Task: estimate the PBEsol result for FeF3 (Pm-3m) (spins 90° spiral).
Answer: total magnetic moment per atom 0.00 μB per atom

Q: What does LDA give for La2MnCuSi4 (Amm2, orthorhombic)?
A: The total magnetic moment per atom is 0.32 μB per atom.

Q: What does WC give for CoPt2Cu3 (Pmmm, orthorhombic) (+1% (001) biaxial strain)?
A: The total magnetic moment per atom is 0.40 μB per atom.

Task: estimate the r2SCAN result for Fe4Co3PdB4 (Amm2) (+5.4% shear strain between [100] and [010]).
Answer: total magnetic moment per atom 1.11 μB per atom